{"compound": "triclinic C₁₈H₁₄Cl₄N₂O₆", "space_group": "P1̄, #2", "method": "HSE06 hybrid DFT", "calculated electronic band gap [eV]": 3.06}
{"compound": "monoclinic Tl₃SBr", "space_group": "C2/m, #12", "method": "HSE06 hybrid DFT", "calculated electronic band gap [eV]": 0.98}
{"compound": "Ba2N2S", "space_group": "C2/c", "method": "r²SCAN+rVV10", "calculated electronic band gap [eV]": 0.52}
{"compound": "monoclinic RbAg₂PSe₂S₂", "space_group": "C2, #5", "method": "HSE06 hybrid DFT", "calculated electronic band gap [eV]": 1.83}